Calculated properties

We ran HSE06+D3(BJ) on Hf2PtSe3STe2 [Cm] (+2% biaxial strain in the (001) plane) and found that its calculated minimum direct band gap is 1.172 eV.